{"formula": "orthorhombic lithium americium titanium oxide (LiAmTi2O6)", "sg": "Pmc21, orthorhombic", "xc": "DFT-r2SCAN", "avg. Bader charge (Li) [e]": 0.91, "avg. Bader charge (Am) [e]": 2.11, "avg. Bader charge (Ti) [e]": 2.32, "avg. Bader charge (O) [e]": -1.28}
{"formula": "tetragonal Ca5PtAu4 intermetallic", "sg": "P4/mmm, tetragonal", "xc": "DFT-r2SCAN", "avg. Bader charge (Ca) [e]": 1.38, "avg. Bader charge (Pt) [e]": -1.53, "avg. Bader charge (Au) [e]": -1.35}
{"formula": "hexagonal ScCuAl intermetallic", "sg": "P-62m, hexagonal", "xc": "DFT-r2SCAN", "avg. Bader charge (Sc) [e]": 1.53, "avg. Bader charge (Cu) [e]": -2.12, "avg. Bader charge (Al) [e]": 0.59}
{"formula": "rhombohedral zirconium indium sulfide (Zr2InS)", "sg": "R3m, rhombohedral", "xc": "DFT-r2SCAN", "avg. Bader charge (Zr) [e]": 1.31, "avg. Bader charge (In) [e]": -0.89, "avg. Bader charge (S) [e]": -1.72}
{"formula": "BaZnOSe", "sg": "P63mc", "xc": "DFT-r2SCAN", "avg. Bader charge (Ba) [e]": 1.51, "avg. Bader charge (Zn) [e]": 0.93, "avg. Bader charge (O) [e]": -1.38, "avg. Bader charge (Se) [e]": -1.07}
{"formula": "tetragonal Mn2AuGa intermetallic", "sg": "P4/mmm, tetragonal", "xc": "DFT-r2SCAN", "avg. Bader charge (Mn) [e]": 0.68, "avg. Bader charge (Au) [e]": -1.22, "avg. Bader charge (Ga) [e]": -0.14}
{"formula": "AgSn2GeSe4", "sg": "P2/m", "xc": "DFT-r2SCAN", "avg. Bader charge (Ag) [e]": 0.39, "avg. Bader charge (Sn) [e]": 0.99, "avg. Bader charge (Ge) [e]": 0.72, "avg. Bader charge (Se) [e]": -0.77}
{"formula": "triclinic Na6AsF12", "sg": "P-1, triclinic", "xc": "DFT-r2SCAN", "avg. Bader charge (Na) [e]": 0.90, "avg. Bader charge (As) [e]": 3.27, "avg. Bader charge (F) [e]": -0.72}
{"formula": "rhombohedral BaSr3 intermetallic", "sg": "R-3m, rhombohedral", "xc": "DFT-r2SCAN", "avg. Bader charge (Ba) [e]": 0.26, "avg. Bader charge (Sr) [e]": -0.09}
{"formula": "orthorhombic lithium barium holmium telluride (LiBaHoTe3)", "sg": "Cmcm, orthorhombic", "xc": "r2SCAN+rVV10", "avg. Bader charge (Li) [e]": 0.86, "avg. Bader charge (Ba) [e]": 1.43, "avg. Bader charge (Ho) [e]": 1.79, "avg. Bader charge (Te) [e]": -1.36}
{"formula": "monoclinic strontium cobalt rhodium oxide (Sr2CoRhO6)", "sg": "C2/m, monoclinic", "xc": "r2SCAN+U", "avg. Bader charge (Sr) [e]": 1.64, "avg. Bader charge (Co) [e]": 1.73, "avg. Bader charge (Rh) [e]": 1.82, "avg. Bader charge (O) [e]": -1.14}
{"formula": "orthorhombic SbSBr", "sg": "Pnma, orthorhombic", "xc": "r2SCAN+rVV10", "avg. Bader charge (Sb) [e]": 1.34, "avg. Bader charge (S) [e]": -0.80, "avg. Bader charge (Br) [e]": -0.54}
{"formula": "tetragonal Sr2MgGa4Sn3 intermetallic", "sg": "P-4m2, tetragonal", "xc": "DFT-r2SCAN", "avg. Bader charge (Sr) [e]": 1.41, "avg. Bader charge (Mg) [e]": 1.36, "avg. Bader charge (Ga) [e]": -0.67, "avg. Bader charge (Sn) [e]": -0.50}
{"formula": "Ba2Sn2Sb2As", "sg": "C2/m", "xc": "r2SCAN+rVV10", "avg. Bader charge (Ba) [e]": 1.31, "avg. Bader charge (Sn) [e]": 0.28, "avg. Bader charge (Sb) [e]": -0.97, "avg. Bader charge (As) [e]": -1.27}
{"formula": "tetragonal lithium thorium iridium silicide (LiTh2Ir4Si3)", "sg": "P-4m2, tetragonal", "xc": "DFT-r2SCAN", "avg. Bader charge (Li) [e]": 0.83, "avg. Bader charge (Th) [e]": 1.94, "avg. Bader charge (Ir) [e]": -1.75, "avg. Bader charge (Si) [e]": 0.77}
{"formula": "orthorhombic strontium calcium germanide (SrCaGe2)", "sg": "Pmc21, orthorhombic", "xc": "DFT-r2SCAN", "avg. Bader charge (Sr) [e]": 1.29, "avg. Bader charge (Ca) [e]": 1.34, "avg. Bader charge (Ge) [e]": -1.32}
{"formula": "MnNi12Si3", "sg": "P4/mmm", "xc": "DFT-r2SCAN", "avg. Bader charge (Mn) [e]": 0.69, "avg. Bader charge (Ni) [e]": -0.17, "avg. Bader charge (Si) [e]": 0.44}
{"formula": "orthorhombic Ca2LaZn3 intermetallic", "sg": "Cmmm, orthorhombic", "xc": "DFT-r2SCAN", "avg. Bader charge (Ca) [e]": 1.30, "avg. Bader charge (La) [e]": 1.13, "avg. Bader charge (Zn) [e]": -1.24}
{"formula": "tetragonal calcium platinum phosphide (Ca2Pt4P3)", "sg": "I-4m2, tetragonal", "xc": "DFT-r2SCAN", "avg. Bader charge (Ca) [e]": 1.46, "avg. Bader charge (Pt) [e]": -0.57, "avg. Bader charge (P) [e]": -0.21}
{"formula": "tetragonal MoPd9Ag2 intermetallic", "sg": "P4/mmm, tetragonal", "xc": "DFT-r2SCAN", "avg. Bader charge (Mo) [e]": 1.10, "avg. Bader charge (Pd) [e]": -0.15, "avg. Bader charge (Ag) [e]": 0.14}
{"formula": "orthorhombic La4Au3Al intermetallic", "sg": "Pmm2, orthorhombic", "xc": "DFT-r2SCAN", "avg. Bader charge (La) [e]": 1.39, "avg. Bader charge (Au) [e]": -1.59, "avg. Bader charge (Al) [e]": -0.79}
{"formula": "triclinic yttrium iron iodide (Y6FeI10)", "sg": "P-1, triclinic", "xc": "r2SCAN+rVV10", "avg. Bader charge (Y) [e]": 1.65, "avg. Bader charge (Fe) [e]": -2.67, "avg. Bader charge (I) [e]": -0.72}
{"formula": "tetragonal calcium lanthanum oxide (CaLa2O2)", "sg": "I4/mmm, tetragonal", "xc": "r2SCAN+rVV10", "avg. Bader charge (Ca) [e]": -0.50, "avg. Bader charge (La) [e]": 1.64, "avg. Bader charge (O) [e]": -1.39}
{"formula": "monoclinic La2Se3O12", "sg": "C2/c, monoclinic", "xc": "DFT-r2SCAN", "avg. Bader charge (La) [e]": 2.35, "avg. Bader charge (Se) [e]": 3.02, "avg. Bader charge (O) [e]": -1.15}